{"compound": "Ca-doped wurtzite ZnO with Ca on 50% of cation sites", "system": "zero stress, one Zn24Ca24O48 SQS supercell, coherent switching path through the planar layered-hexagonal structure", "method": "LDA", "remark": "the same calculation in r2SCAN+rVV10 missed its lab check; real films switch at far lower fields", "intrinsic coercive field from the path's steepest slope (forward) [MV/cm]": 5.1, "intrinsic coercive field from the path's steepest slope (backward) [MV/cm]": 4.2}
{"compound": "dissociation of adsorbed SiBr3CH3 into SiBr2CH3* and Br* on Si-terminated t-MoSi2(112) (tetragonal)", "method": "harmonic transition-state theory on RPBE//rev-vdW-DF2", "log10 of the backward rate constant in s⁻¹ (300 °C, per site at unit coverages)": -6.4, "log10 of the reaction probability per collision from the gas (300 °C)": -14.0}
{"compound": "Cu2O(100) model of the Cu native oxide, with 5.6 bridging OH sites per nm²", "system": "reaction O-H* + Ru(PhEt)(Et-chd) → O-Ru(PhEt)(Et-chd·H)* (Ru(PhEt)(Et-chd) = (1-ethyl-1,4-cyclohexadiene)(ethylbenzene)ruthenium), supercell area of 1.43 nm²", "method": "optB88-vdW//r²SCAN+rVV10", "remark": "r2SCAN+rVV10 missed its lab check on barriers; a lower path may exist", "transition-state energy (relative to the separated reactants) [eV]": 0.35}
{"compound": "gaseous GaMe2(OSiH3)", "system": "name: dimethyl(siloxo)gallium", "method": "binary-encounter-Bethe (BEB) theory on Hartree-Fock orbitals with an ωB97M-V threshold", "remark": "not checked against measurements", "peak total electron-impact ionization cross section [Å²]": 13.9, "electron energy at the peak of the ionization cross section [eV]": 76}
{"compound": "perovskite BaTiO3 supercell of 8 formula units with 1 Ti replaced by Al and another 1 by Ta", "system": "lowest-energy configuration found, relaxed at zero stress, space group Cm, pseudocubic axes a ≤ b ≤ c, single domain, clamped, 0 K", "method": "r²SCAN+rVV10 with PBEsol's Born charges and ε∞", "remark": "this method missed its lab check; the cell is polar, so this may be a frozen ferroelectric's response", "lowest principal static permittivity": 37.4, "middle principal static permittivity": 67.1, "highest principal static permittivity": 72.9}
{"compound": "the Σ83 (119)[1-10] symmetric tilt grain boundary in diamond-cubic C", "method": "PBEsol", "remark": "from thin grains and few k-points, so it can be tenths of an eV off; a lower structure may exist", "highest occupied level relative to the bulk valence band maximum [eV]": -0.30, "lowest empty level relative to the bulk conduction band minimum [eV]": -0.22}
{"compound": "Sc(OH)F(H2O)–OSc(OH)2(H2O) + H2O (aqueous Sc–O cleavage, Sc2O3 cluster model)", "system": "hydrolysis in pure water, 3 additional explicit water molecules", "method": "ωB97M-V/C-PCM//B3LYP-D4", "remark": "this method missed its lab check; the change with temperature is unreliable; the metal has fewer neighbors than in many solids, so may react far more easily than its film; the metal may hold too few waters; ωB97M-V's barriers on metals are below measured ones; forms with a further bridge, which can be much lower, were left out", "log10 of the Eyring rate per bond in s⁻¹ (80 °C, in pure water)": 4.6, "log10 of the Eyring rate per bond in s⁻¹ (160 °C, in pure water)": 6.1}
{"compound": "InGaZnO4 in the amorphous phase", "system": "O atom (bonded to 1 In, 1 Ga and 2 Zn; 2.79 Å from the defect) at an O vacancy (charge 0; the missing O was bonded to 2 In and 2 Ga; nearest metals In at 1.6 Å, Ga at 2.0 Å, Ga at 2.4 Å, In at 2.6 Å and Zn at 2.9 Å)", "method": "r2SCAN", "remark": "such values missed their lab check; a learned potential made the glass", "quadrupole coupling C_Q of ¹⁷O [MHz]": -2.27, "field-gradient asymmetry η": 0.73}
{"compound": "gaseous HfF⁺", "system": "singlet, cation of: hafnium monofluoride", "method": "ωB97M-V//ωB97X-D3(BJ)", "remark": "spin-contaminated", "electronic energy of the triplet relative to the singlet [eV]": 0.36}
{"compound": "polar orthorhombic (Pca21) Hf0.5Zr0.5O2 with Gd on 12.5% of the cation sites and Nb on 12.5% of the cation sites", "system": "0 GPa, Hf12Zr12Gd4Nb4O64 quasirandom supercell, single configuration", "method": "HSE06", "remark": "not checked against measurements", "mean optical permittivity": 4.63}
{"compound": "amorphous SiO2 with 4.1 OH per nm²", "system": "reaction O-H* + Si(OH)(OtBu)3 → O-Si(OH)(OtBu)2* + tBuOH (Si(OH)(OtBu)3 = tris(tert-butoxy)(hydroxy)silane), 1.45 nm² cell, gas at 10 Pa", "method": "transition-state theory on rev-vdW-DF2//r²SCAN+rVV10", "remark": "this method missed its lab check on sticking probabilities; one patch of a glass that a learned potential made; the slab has a lower form; with estimated vibrations", "log10 of the net rate per site in s⁻¹, ignoring competing reactions (150 °C)": -5.1, "log10 of the net rate per site in s⁻¹, ignoring competing reactions (250 °C)": -4.4, "log10 of the net rate per site in s⁻¹, ignoring competing reactions (350 °C)": -4.4, "log10 of the net rate per site in s⁻¹, ignoring competing reactions (450 °C)": -4.4}
{"compound": "InAl7N8", "space_group": "Cm, #8", "system": "Bi atom occupying an In lattice site (Bi_In), alloy with an ordered atomic arrangement", "method": "DD-RSH-CAM", "highest stable charge [e]": 2}
{"compound": "MgO", "space_group": "Fm-3m, #225", "system": "PKA on the Mg sublattice, primary knock-on atom with 6 bonds to O, given 61.6 eV of kinetic energy along [0.39 -0.47 -1], 32° from head-on with a bonded neighbor, aimed 1.1 Å wide of the O atom 1.8 Å ahead, one 184-atom simulation at 0 K", "method": "HSE06 on r²SCAN geometries", "remark": "not checked against measurements", "energy stored in the relaxed damage [eV]": 9.29}
{"compound": "B1-phase GaN with Mg occupying 12.5% and Ti occupying 12.5% of cation sites", "system": "0 GPa, Ga36Mg6Ti6N48 quasirandom supercell, single configuration", "method": "r²SCAN+rVV10", "mean Bader charge of Ga [e]": 1.75, "mean Bader charge of Ti [e]": 2.10, "mean Bader charge of Mg [e]": 1.72, "mean Bader charge of N [e]": -1.79}
{"compound": "ZrO2:(Gd,F) in the polar Pca2₁ phase, 12.5% cation-site Gd and 6.25% anion-site F", "system": "cell and ions relaxed to zero stress, single Zr28Gd4O60F4 SQS cell, single-domain state, 1 along the long axis, 3 along P measured from the fluorite phase", "method": "HSE06", "remark": "not checked against measurements", "piezoelectric constant d33 [pm/V]": -1.5, "piezoelectric constant d31 [pm/V]": -4.3, "piezoelectric constant d32 [pm/V]": -1.9, "piezoelectric constant d15 [pm/V]": -3.9, "piezoelectric constant d24 [pm/V]": 7.1, "piezoelectric constant d33,f of a clamped film (along c) [pm/V]": -3.25}
{"compound": "first intermediate in the aqueous cleavage of the Si-N bond of Si(NH2)2(OH)-NHSiH3 (a cluster model of silicon nitride) by HF with acetic acid", "system": "3 further explicit waters, etchant at 1 mol/L, its parts already together, associative path; at this point: adduct", "method": "B3LYP-D4/C-PCM", "Si-N distance (bond to the leaving group) [Å]": 1.728, "Si-F distance (new bond) [Å]": 1.720, "angle between the new bond and the bond to the leaving group [degrees]": 91}